Computed values

According to HSE06 ΔSCF, an O atom (bonded to 3 Al at 1.76 to 2.09 Å; 2.2 Å from the defect's centre; 3.4 Å into the amorphous Al2O3 from the interface) at an O vacancy (charge 0; 1.2 Å into the amorphous Al2O3 from the interface) in a stack of all-amorphous Al2O3-on-InGa3Zn2O8 stack (remark: atoms' shifts narrowly missed their lab check; one small model of the interface; includes a wider rearrangement of the stack; atoms move off their sites) has an O 1s chemical shift from the average binding energy in the bulk-like region of the amorphous Al2O3 in the absence of the defect of -1.01 eV. At the PBEsol on HSE06 geometries level, the P–Mg complex (PSi–MgSi) in 4H-SiC (P6_3mc) (4H polytype, charge +1, spin 1, on the quasi-cubic site of Si and the quasi-cubic site of Si, about C1 symmetry, nucleus: Si with 4 C at 1.85 to 1.89 Å, 3.77 Å from the atom with the most spin) (remark: the isotropic part lacks core polarization) shows an isotropic hyperfine interaction with the ²⁹Si nucleus of 8.49 MHz and a ²⁹Si dipolar hyperfine coupling T (A∥ = a_iso + 2T) of 0.20 MHz. At the PBEsol on rescaled r2SCAN geometries level, the V_B–O complex in niobium boride (NbB2) (P6/mmm) (O coordination: 1 B, vacancy E_f included, O ref.: H2O with H2 evolved, B ref.: pure element) (remark: not checked against measurements; the real crystal is probably full of vacancies, unlike this ideal one) shows a solution energy without ZPE correction of 3.68 eV and a solution energy including r2SCAN zero-point energy of 3.47 eV. According to PBE0-D3(BJ) on r2SCAN+rVV10 geometries, the reaction Si-H + HCl → Si-Cl + H2 of one molecule with one Si-H bond in hydrogenated amorphous silicon, with 10% H (modelled as H12Si108) (at one 1.5 Å bond picked as typical, with the attacked Si bonded to H at 1.50, Si at 2.38, Si at 2.39 and Si at 2.41 Å, and the leaving H to 1 Si) (remark: barely checked against measurements; a learned potential made the glass; probably about 0.2 eV too low, to judge by coupled cluster on molecules) has a transition-state energy above the molecule's lowest state beside the bond of 0.49 eV. At the PBEsol level, the band of the wag of NH2 bonded to Mo (one mode per cell) at the reacting site after the step N-MoCl4* + NH3 → N-MoCl3(NH2)* + HCl (earlier: MoCl5 binds at N-H and loses Cl as HCl; one surface proton had also moved) on β-Si3N4(0001) surface terminated with 6.0 NH2 and 6.0 NH per nm² (A_cell = 1.5 nm²) (remark: such values missed their lab check in r2SCAN+rVV10; the product may have lower forms; less sure, as it couples to atoms that were held) shows a band position (harmonic approximation) of 503 cm^-1. At the r²SCAN level, a Ga atom (bonded to 5 O; to 4 O without the defect; 3.47 Å from the defect) at an O vacancy holding one H (charge -1; as H on metal; the missing O was bonded to 3 Ga; nearest metals Ga at 1.8 Å, Ga at 1.8 Å, Ga at 1.9 Å, Zn at 3.6 Å and Ga at 3.6 Å) in amorphous gallium zinc oxide with an atomic Ga:Zn ratio of 5:1 (remark: not checked against measurements; a learned potential made the glass; metals trap two of the electrons; without the cell's charged background, about 0.2 eV higher per unit of positive charge; with the core hole its sign may differ) shows a Ga 1s BE shift (initial state only) vs. mean Ga BE of the defect-free film of -0.20 eV and an initial-state Ga 1s core-level shift (CLS) from the same atom's binding energy in the pristine structure of -0.22 eV. At the r²SCAN level, Hf diffusion in fcc Cu along the Σ3 (111) symmetric tilt grain boundary with tilt axis [1-10] (remark: this method missed its lab check) shows an energy of substitutional Hf relative to the lowest-energy Hf configuration there of 0.00 eV and a substitutional hafnium–copper vacancy pair energy relative to the most stable hafnium state there of 0.91 eV. According to r2SCAN+rVV10, the band of the rock of NH2 bonded to N and Rh (mixed with the twist of NH2 bonded to N and Rh; bend of NH bonded to N and two Rh; one mode per cell) at the reacting site after the step N2H4 → NHNH2* + H* (N2H4 dissociates at a bond to H) on bare Rh(111) (1.0 nm² cell) (remark: not checked against measurements; the product may have lower forms) has an IR intensity per cell with the field normal to the surface of 0.0 km/mol. At the PBEsol level, a periodic (111) heterostructure of alternating B1-phase MgO and ZnO layers (2/1 cation-plane sequence, zero-stress P-3m1 monodomain, pseudocubic convention a ≤ b ≤ c, fixed-strain response at 0 K) (remark: not checked against measurements; r2SCAN+rVV10 misses the rise in permittivity seen in real (Be,Mg)O films) shows a k value normal to the layers between fields of ±1 MV/cm of 12.9, an out-of-plane polarisation induced by a field of 1 MV/cm of 1.05 μC/cm² and an energy storage density at 1 MV/cm perpendicular to the layers of 0.53 J/cm³. According to r2SCAN-D4/SMD//B3LYP-D4 with no outer waters, the aqueous conversion of [Sc(C6H6O7)(H2O)4]⁺ (distorted pentagonal bipyramidal, singlet, ligand bound by 1 alcohol OH and 2 carboxyl O, protonated at carboxyl O and coordinated alcohol O) to [Sc(C6H6O7)(H2O)5]⁺ (capped trigonal prismatic, singlet, ligand bound by 2 carboxyl O, protonated at alcohol O and carboxyl O) (balanced by liquid water; ligand, in any protonation state: citrate) (remark: not checked against measurements) has a ΔG⦵ at 25 °C of 22.3 kJ mol⁻¹. At the PBEsol ΔSCF on r2SCAN+rVV10 geometries level, a C atom (in C8H13Pt; bonded to H, 2 C and Pt) of reacted Pt(MeCp)Me3 (split into C8H13Pt (on Ge and Si) and CH3 (on Si)) on adsorbate-free (100) surface of Si0.5Ge0.5 with p(2×2)-ordered tilted dimers (at a coverage of 0.82/nm²) (remark: not checked against measurements; one random arrangement of the alloy; other products may be lower; less sure, as electrons probably drifted into a level that the hole pulls down) shows a core-level C 1s binding-energy shift (relative to C bonded to H, 2 C and Pt in gaseous Pt(MeCp)Me3, C-C 1.43 Å, C-Pt 2.33 Å) of -0.82 eV. At the r²SCAN level, a H interstitial defect (H_i) in cubic BAs (charge +1, Cs symmetry, local vibrational mode: the 3rd highest of 3, in a phonon gap) (remark: its lab check passed, but had no case like this; less sure, as it changed much with one k-point) shows a H→D isotope shift of the defect's harmonic vibrational frequency of -30.1 cm^-1, a harmonic frequency ratio r = ω(H)/ω(D) for deuterium substitution of the defect's hydrogen of 1.089 and a Δω_harm (¹¹B → ¹⁰B, one B at 1.26 Å from the defect H atom) of 8.8 cm^-1. At the harmonic transition-state theory on RPBE//rev-vdW-DF2 level, the reaction SiH4* → SiH3* + H* on Si-terminated C54-TiSi2(111) precovered with 3.9 (Cp) per nm² (lateral cell area: 1.82 nm²) (remark: the layer has a lower arrangement that the search missed; the saddle has no imaginary mode on a rigid slab; the barrier may be too low, as DFT didn't follow the whole path; the reactant is unbound in this method, so this means little) shows a decadic logarithm of the forward rate coefficient in s⁻¹ at 200 °C of -6.5, a decadic logarithm of the forward rate coefficient in s⁻¹ at 300 °C of -3.7 and a decadic logarithm of the forward rate coefficient in s⁻¹ at 400 °C of -1.7. According to PBEsol ΔSCF on r2SCAN+rVV10 geometries, a surface Hf atom (bonded to 5 O and N, and to O of the adsorbate; 1.2 Å below the adsorbate-free surface's top heavy atom) beside intact adsorbed iPrOH on aminated (001)-oriented monoclinic HfO2 with surface densities of 3.8 nm⁻² for bridging NH2 and 3.8 nm⁻² for bridging OH (at a coverage of 0.95/nm²) (remark: its lab check passed, but had no case like this; the surface is metastable, as it has a lower form; less sure for a transition metal in a compound) has a Hf 4f7/2 chemical shift referenced to the substrate's own Hf 4f7/2 line of -0.14 eV. At the HISS level, Na on Al's site in α-Al2O3 (R-3c) (net spin 2 μB at charge 0 and 1 μB at charge -1) (remark: such values missed their lab check) shows a vertical emission energy for radiative electron capture at charge state 0 of 6.14 eV, a vertical photoionisation energy for electron release from charge state -1 of 9.29 eV, a vertical transition energy for radiative hole capture, initial charge state -1 of 0.15 eV and a vertical photoionization energy for hole emission from charge state 0 of 3.30 eV. At the HSE06 level, the vacancy–Ca complex (VAl–CaAl) in wurtzite AlN (P6_3mc) (total magnetic moment 1 μB for q = +1 and 0 μB for q = 0) (remark: the same atoms are lower as another defect) shows a configuration-coordinate difference ΔQ between the q = +1 and q = 0 equilibrium geometries of 1.45 amu^½ Å and a largest single-atom relaxation between charge states +1 and 0 of 0.12 Å.